Compound, Space group, System, Theory, Remark, Result
zinc-blende gallium mononitride, #216, -2% (110) biaxial strain, GFN1-xTB (tight binding), -, energy difference ΔE with respect to the unstrained lattice 6.693 meV atom⁻¹; average in-plane stress (tensile positive) -4.253 GPa
manganese aluminum, #221, -1% (111) biaxial strain, HSE06, doubtful, energy difference ΔE with respect to the unstrained lattice 2.770 meV atom⁻¹
ZrRu2Si, Fm-3m, -2% uniaxial strain along [001], r2SCAN, -, energy difference ΔE with respect to the unstrained lattice 7.025 meV atom⁻¹; applied uniaxial stress (σ > 0 for tension) -7.623 GPa
zinc-blende cadmium(II) selenide, #216, +1% [110] uniaxial strain, WC, -, energy difference ΔE with respect to the unstrained lattice 0.371 meV atom⁻¹; applied uniaxial stress (σ > 0 for tension) 0.436 GPa
CGe2Si5, #121, shear strain of +1.5% between the [110] and [001] directions, GFN1-xTB (tight binding), -, energy difference ΔE with respect to the unstrained lattice 0.892 meV atom⁻¹; shear stress τ 0.993 GPa
lead monotelluride, #194, +1.6% [11-20] uniaxial strain, r2SCAN, -, energy difference ΔE with respect to the unstrained lattice 1.056 meV atom⁻¹; applied uniaxial stress (σ > 0 for tension) 0.599 GPa
Al2In2NP3, #38, "-4.5% equibiaxial strain in (001), other strain components zero", GFN1-xTB (tight binding), -, energy difference ΔE with respect to the unstrained lattice 48.01 meV atom⁻¹; average in-plane stress (tensile positive) -8.807 GPa
tetragonal silicon(IV) sulfide, -, +0.8% (110) biaxial strain, PET-OMAD-S+D3(BJ) (machine-learned potential), -, energy difference ΔE with respect to the unstrained lattice 0.559 meV atom⁻¹; average in-plane stress (tensile positive) 0.549 GPa
plumbous oxide, #62, -1% (100) biaxial strain, r2SCAN+rVV10, -, energy difference ΔE with respect to the unstrained lattice 0.924 meV atom⁻¹; average in-plane stress (tensile positive) -0.799 GPa
In2Ga3As4Sb, R3m, +2% biaxial strain in the (0001) plane, SG4, -, energy difference ΔE with respect to the unstrained lattice 7.177 meV atom⁻¹; average in-plane stress (tensile positive) 2.211 GPa
Ga3InNP2As, #25, +3% (001) biaxial strain, LDA, -, energy difference ΔE with respect to the unstrained lattice 13.54 meV atom⁻¹; average in-plane stress (tensile positive) 3.654 GPa
Bi2SiO5, Cmc21, -1% biaxial strain in the (100) plane, MACE-MPA-0 (machine-learned potential), -, energy difference ΔE with respect to the unstrained lattice 1.300 meV atom⁻¹; average in-plane stress (tensile positive) -1.444 GPa